D023 Pd3In, (116)-oriented surface / r2SCAN / WF: 4.67 eV
tetragonal MgGa2SiN4 (I-42m, No. 121), nitrogen interstitial (N_i) / r2SCAN, against HSE06's band edges / donor level below the CBM: 2.32 eV / acceptor level position above Ev: 3.10 eV / ionisation energy of the defect's deepest level with respect to the closer band edge: 1.87 eV
trigonal Mg2Al2Po5 (P-3m1, No. 164) / r2SCAN+rVV10 / average volume per atom: 32.6 Å^3/atom
Hf5Si3N (P63/mcm) / r2SCAN+rVV10 / net spin moment: 0.00 μB/atom
Sr16V12O39 (P-1) / r2SCAN+U / modulus of elasticity in shear: 86 GPa / tensile modulus: 215 GPa
tetragonal AgMg2GaTe4 (I-42m, No. 121) / r2SCAN / lowest antisite pair formation energy: 0.29 eV
cubic NaCu3Ru4O12 (Im-3, No. 204) / r2SCAN / bulk modulus K: 237 GPa
monoclinic YSc3O6 (P2_1/m, No. 11), temperature: 300, carriers: electrons, doping: 19 / r2SCAN's bands with HSE06's correction to the gap (with spin-orbit coupling) / calculated Eg^SOC: 4.27 eV
orthorhombic TiNbN2 (Pmmn, No. 59) / r2SCAN / calculated Eg: 0.00 eV
hexagonal ScZrSn (P6_3/mmc, No. 194) / r2SCAN (remark: the magnetic order is undecided) / maximum atomic magnetic moment μ_max: 0.29 Bohr magnetons / magnetic polarization J: 0.11 T / Fermi-level spin polarization magnitude: 28 % / energy of the lowest non-ferromagnetic order relative to the ferromagnetic state: 1 meV per magnetic atom
Ca24Mg7CdO32 (Fmmm) / r2SCAN0 / average volume per atom: 12.7 Å^3/atom
CuHg2BSe4 (I-4) / HSE06 / calculated smallest direct gap: 0.76 eV / calculated Eg^SOC: 0.67 eV / D_calc: 7.30 g/cc / decomposition energy ΔEd (compound minus competing phases): 25 meV atom⁻¹